DFT results

monoclinic CuAl in #12, Cu-on-Al antisite, Al site, Wyckoff position 4i, nearest neighbor Cu at 2.43 Å, β = 125° by PBEsol + defect scattering theory (remark: not checked against measurements) → average residual resistivity per at.% over crystal directions, dilute limit 2.88 μΩ cm per at.%
Hf0.5Zr0.5O2 (polar orthorhombic Pca2₁) doped with Sc on 12.5% of the cation sublattice and charge-balanced by vacancies on 3.12% of O sites, fully relaxed, one Hf14Zr14Sc4O62 special quasirandom structure (SQS), single-domain, x_1 along the long axis and x_3 along P, with P referenced to fluorite by LDA (remark: not checked against measurements; the polar phase is strongly distorted) → elastic stiffness coefficient c11 (Voigt notation) 360 GPa, elastic stiffness coefficient c22 (Voigt notation) 420 GPa, elastic stiffness coefficient c33 (Voigt notation) 423 GPa, elastic stiffness coefficient c23 (Voigt notation) 144 GPa, elastic stiffness coefficient c13 (Voigt notation) 119 GPa, elastic stiffness coefficient c12 (Voigt notation) 149 GPa
a-Al2O3/SnO(001), mean line of the regular Al atoms inside the amorphous Al2O3 in a stack by r2SCAN ΔSCF on HSE06+D3(BJ) geometries (remark: one small model of the interface) → Al 2p BE referenced to the SnO VBM (calibrated to a single experimental peak) 75.36 eV
amorphous indium gallium zinc oxide with an atomic ratio of In:Ga:Zn = 2:1:2, O atom (bonded to 1 In, 1 Ga and 1 Zn at 1.82 to 2.19 Å), non-defective cell, melt-quench realization 1 by LAK on r2SCAN geometries (remark: such values missed their lab check; a learned potential made the glass) → oxygen-17 quadrupolar coupling C_Q -3.36 MHz
a-Al2O3 between two W(110) contacts (6.2 extra O/nm²), O atom (bonded to 1 Al at 1.74 Å and 3 W at 2.03 to 2.41 Å; 1.2 Å outside the electrode's outer plane) in a stack by PBEsol ΔSCF on r2SCAN geometries (remark: atoms' shifts narrowly missed their lab check; one small model of the interface; the stack has a lower, rebuilt form; the oxide's binding energies are probably too high) → O 1s core-level binding energy referenced to E_F and calibrated against one experimental peak 531.64 eV
amorphous Al2O3 with 7.2 F atoms/nm², C atom (bonded to H and 2 C; one of 5 alike) of intact adsorbed aniline, surface coverage 0.90 nm⁻² by HSE06 ΔSCF on r2SCAN+rVV10 geometries (remark: its lab check passed, but had no case like this; one small patch, and a learned potential made the glass; the surface is metastable, as it has a lower form; a bond of the surface opens) → BE(C 1s) relative to E_vac of the surface prior to adsorption (single-line experimental calibration) 290.96 eV
a free-standing (101) film of 8 cation layers cut from polar orthorhombic (Pca21) ZrO2, polar axis c, with 1 × (NH2⁻ added on the positive face and H⁺ added on the negative face) per 37 Å² cell by r2SCAN+rVV10 (remark: not checked against measurements) → Δd_1,2/d_bulk (cation layers counted from the positive-polarization face) -9.0 %, Δd_2,3/d_bulk (cation layers counted from the positive-polarization face) 1.9 %, Δd_3,4/d_bulk (cation layers counted from the positive-polarization face) 0.2 %, Δd_4,5/d_bulk (cation layers counted from the positive-polarization face) 0.3 %, Δd_5,6/d_bulk (cation layers counted from the positive-polarization face) -1.7 %, Δd_6,7/d_bulk (cation layers counted from the positive-polarization face) 5.2 %
gaseous WO2(NH2)2, name: diamidodioxotungsten by binary-encounter-Bethe (BEB) theory on Hartree-Fock orbitals with an ωB97M-V threshold (remark: not checked against measurements; Hartree-Fock's electronic state may differ from DFT's) → maximum total EI cross section 11.2 Å², E(σ_max) for electron-impact ionization 90 eV
Si(111) surface whose outermost atoms are each bonded to one terminal H, ordered monolayer of the alkene C20H40 (Si-H* + R-CH=CH2 → Si-CH2CH2R*, R = octadecyl), Γ = 3.91 molecules nm⁻², 2/cell by rev-vdW-DF2 → number of gauche defects in the tails 0 per cell, ⟨N_bonds⟩ (molecule–surface) 1 per molecule, mean molecule–substrate carbon–silicon bond distance 1.92 Å
monoclinic InGaZnO4 in #10, O–W defect pair (O_{i}–W_{In}), cations ordered, energetically most favourable configuration at each charge by HSE06 (remark: not checked against measurements) → hydrostatic strain-induced shift in formation energy for charge state q = +3 at ΔV/V = -1.5%, with E_F at the valence band maximum 259 meV, hydrostatic strain-induced shift in formation energy for charge state q = +3 at ΔV/V = +1.5%, with E_F at the valence band maximum -264 meV, strain-induced shift in formation energy under -2% in-plane biaxial strain on (001), q = +3, E_F = E_VBM -477 meV, strain-induced shift in formation energy under +2% in-plane biaxial strain on (001), q = +3, E_F = E_VBM 437 meV, ΔE_f (q = +3, E_F = E_VBM) at -1% strain under uniaxial stress along [100] -2 meV, ΔE_f (q = +3, E_F = E_VBM) at +1% strain under uniaxial stress along [100] 3 meV
additional Al atom in BPSG containing three B and two P atoms for every 14 Si atoms, charge 0 e, most stable site in each amorphous cell, cell-averaged by r2SCAN (remark: the glass is a bond-switching model) → Bader charge on the Al atom 2.59 e, total magnetization 1 μ_B
monoclinic HfO2 in #14, In-on-Hf substitution, charge 0, spin 1/2, about C1 symmetry, nucleus: In with 7 O at 2.09 to 2.49 Å, part of the defect, 2.49 Å from the atom with the most spin by DD-PBE0 on HSE06 geometries (remark: a lower, rearranged state exists; the isotropic part lacks core polarization) → indium-115 isotropic HFC constant -126 MHz, anisotropic ¹¹⁵In hyperfine interaction constant b (A∥ = a + 2b) 2.81 MHz
cyclo[C(CH(CH3)2)CH(O)CHC(CH3)CHCH]/Ru(0001) adsorption system by rev-vdW-DF2 (remark: this method missed its lab check) → formation energy referenced to gas-phase CH4, H2O and H2 6.67 eV
the gas-phase dissociative electron attachment e⁻ + CrO2H(OiPr) → CrO2H + OiPr⁻ by B2GP-PLYP-D3(BJ)//ωB97X-D3(BJ) (remark: not checked against measurements; the double hybrid and the other functionals disagree; spin-contaminated) → reaction threshold energy from thermochemistry at 0 K 4.53 eV
gas-phase ion-pair formation e⁻ + SnCl2(OEt) → SnCl(OEt)⁺ + Cl⁻ + e⁻ by PBE0-D3(BJ)//ωB97X-D3(BJ) (remark: not checked against measurements) → reaction threshold energy from thermochemistry at 0 K 7.41 eV
[Bi(NH3)5(H2O)2]3+ cation in aqueous media, distorted pentagonal bipyramidal, singlet by B3LYP-D4/C-PCM with no outer waters → highest harmonic vibrational frequency 3841 cm^-1
a Si dangling bond (backed by two Si and one O) with added F near the interface of SiO2 on Si(001), 1.3 Å into the Si from interface 1 by HISS (remark: one site in one model; the site was built around H, so may be tight; a lower structure may be missing; not checked against measurements) → E_b(F) at constant q = 0 (vs. free F atom, E_b > 0 means bound) 6.32 eV, E_b vs. free F atom (E_F = E_V of Si, positive if bound) 5.92 eV, binding energy relative to an isolated F atom with the Fermi level at Si midgap (positive = bound) 6.32 eV, fluorine binding energy referenced to the free atom for a Fermi level at the silicon conduction band edge (positive when bound) 6.32 eV
the reaction Al(MeCp)(CH3)* → Al(CH3)* + (MeCp)* on Al/Sc-terminated Al3Sc(111) by optB88-vdW//rev-vdW-DF2 (remark: the same calculation in rev-vdW-DF2 missed its lab check; the saddle has no imaginary mode on a rigid slab) → activation barrier relative to the adsorbed reactant 0.13 eV
hydroxylated (0001) surface of wurtzite ZnO with 5.6 bridging OH groups per nm², surface Zn atom (bonded to 3 O, and to O of the adsorbate; 1.4 Å below the adsorbate-free surface's top heavy atom) beside the adsorbed product of the step O-H* + MoO2Cl2 → O-MoO2Cl* + HCl, surface coverage 0.92 nm⁻² by r2SCAN on r2SCAN+rVV10 geometries (remark: the slab has an unscreened polarization field; the product may have lower forms) → ground-state partial charge on Zn from Bader analysis 1.29 e, q_Bader(Zn) with the core hole (hole charge included) 1.87 e
Hf0.5Zr0.5O2 (polar orthorhombic Pca2₁) doped with Gd on 6.25% of the cation sublattice and charge-balanced by vacancies on 1.56% of O sites, biaxially strained (+2%) (111) film, single Hf15Zr15Gd2O63 SQS, coherent polarization reversal, O-crossing path through Pbcm (cation planes traversed) by LDA (remark: the same calculation in r2SCAN+rVV10 missed its lab check; real films switch at far lower fields) → homogeneous-switching coercive field from the path's steepest slope, forward 19.8 MV/cm, intrinsic switching field from the maximum slope of the energy path, backward 18.3 MV/cm
gaseous Se(vinyl)2, name: divinylselenium by CCSD(T)//ωB97X-D3(BJ) (remark: not checked against measurements) → vertical IP 8.24 eV, adiabatic ionization potential 7.99 eV
clean TiN(100), reaction W(CO)6 → W(CO)5* + CO*, 1.16 nm² supercell by r2SCAN+rVV10 (remark: not checked against measurements) → E(adsorbed products) − E(separated reactants) -1.76 eV
gas-phase dissociative ionization e⁻ + GaH3(NCMe) → GaH2(NCMe)⁺ + H + 2 e⁻, NCMe: acetonitrile by B2GP-PLYP-D3(BJ)//ωB97X-D3(BJ) (remark: not checked against measurements) → reaction threshold energy from thermochemistry at 0 K 8.70 eV
gas-phase reaction Ge(OMe)2 → GeH(OMe) + HCHO by r2SCAN-D4//PBE0-D3(BJ) (remark: not checked against measurements; the saddle lies below the separated products) → one-step enthalpic barrier at 298 K 167.6 kJ/mol
bare W(110) versus amorphous Si3N4 with 4.3 NH2 and 4.3 NH per nm², initial uptake of dichlorobis(cyclopentadienyl)hafnium after the inhibitor aniline (100 Pa; a layer with a one-molecule gap in each cell wherever it stays), precursor at 10 Pa by transition-state theory on optB88-vdW//r2SCAN+rVV10 (no better than guessing on published processes) (remark: r2SCAN+rVV10 missed its lab check on sticking probabilities; first steps on ideal surfaces, not a film's selectivity; one patch of a glass that a learned potential made; the reference surface relaxed to a lower form; the slab has a lower form; this approach missed its lab check on selectivity; uptake on W(110) may be too high) → log10 of the uptake selectivity for W(110) over Si3N4 (ratio of rates) at 150 °C 6.0
beta-Si3N4 in #176, Mg–C defect pair (Mg_{Si}–C_{Si}), charge 0, C1 symmetry, local vibrational mode: the highest of 4 found about its light atoms, mainly a stretch of N-C by r2SCAN (remark: further local modes may be missing) → proportion of the vibrational mode's kinetic energy localised on the carbon of the defect 0.59, squared amplitude of the normalised mass-weighted eigenvector on one N atom at a distance of 1.32 Å from the defect C 0.36, angle between the c axis and the displacement of the defect C atom 37 deg
Cl at the Σ3(111)[1-10] coherent twin boundary in fcc Ir, dopant on Ir site, 5.21 dopant atoms/nm² by r2SCAN (remark: the solute changed the boundary's structure) → closest Cl-Ir approach 2.26 Å, Bader charge q_B of the Cl impurity -0.32 e, GB expansion along the plane normal, referenced to the clean GB 0.42 Å
the aqueous oxidation of the Si-H bond of Si(AsH2)(SiH3)(OH)-H (a cluster model of silicon with arsenic) by peracetic acid, 3 further explicit waters, etchant at 1 mol/L, one-step oxidation by LC-ωPBE-D3(BJ)/SMD//B3LYP-D4 (remark: this method missed its lab check) → Gibbs free energy of activation ΔG‡ at 25 °C for the greatest climb from the reactants or any previously reached minimum 131.5 kJ/mol, common logarithm of the transition-state theory (TST) rate per bond per second in 1 molar etchant at 25 °C -10.2
cubic AlN in #216, 1/6[11-2](111) slip, twinning GSFE path, glide set, starting from a crystal with an intrinsic stacking fault on the adjacent plane by r2SCAN (remark: not checked against measurements) → unstable stacking fault energy γ_usf relative to the perfect crystal, relaxed only along the fault normal 2213 mJ/m², u_max/u_slip on the γ-line, with relaxation only perpendicular to the slip plane 0.5, τ_max (relaxed only along the normal) 42.29 GPa, γ at the end point of the slip curve, zero at the perfect crystal, atoms relaxed only perpendicular to the slip plane -170 mJ/m²
splitting of Si(OSiH3)(OH)2–CH3 (a cluster mimicking low-k organosilica) at the Si–C bond by OH⁻ under aqueous conditions, 3 additional explicit water molecules, 1 M etchant, associative mechanism by ωB97M-V/SMD//B3LYP-D4 (remark: this method missed its lab check) → ΔG(separated reactants → reactant complex) at 25 °C -6.4 kJ/mol, G(TS1) − G(separated reactants) for Si–O bond formation with H transfer at 25 °C 52.7 kJ/mol, ΔG_IM relative to the sum of the isolated reactants (adduct intermediate, T = 25 °C) 26.4 kJ/mol, G_rel(TS2) at 25 °C (Si–C bond rupture and H transfer, separated reactants = 0) 119.1 kJ/mol, relative Gibbs energy of the post-reaction complex (25 °C, separated reactants as zero) -101.4 kJ/mol
an isolated pair of neutral Li and Sc atoms, lowest electronic state found, relative to the separate atoms by scalar-relativistic PBE0 (remark: not checked against measurements) → interatomic potential energy U(r) at r = 0.7 Å 75.58 eV, interatomic potential energy U(r) at r = 0.8 Å 49.86 eV, interatomic potential energy U(r) at r = 0.9 Å 32.56 eV, interatomic potential energy U(r) at r = 1 Å 21.11 eV, interatomic potential energy U(r) at r = 1.1 Å 13.73 eV, interatomic potential energy U(r) at r = 1.2 Å 9.062 eV
isolated system of one neutral argon atom and one neutral rhodium atom, lowest-energy spin-unrestricted solution found by scalar-relativistic Hartree-Fock (remark: unlike r2SCAN's) → net number of unpaired electrons at 0.25 Å 1, net number of unpaired electrons at 0.35 Å 1, net number of unpaired electrons at 2 Å 3, net number of unpaired electrons at 2.2 Å 3, net number of unpaired electrons at 2.4 Å 3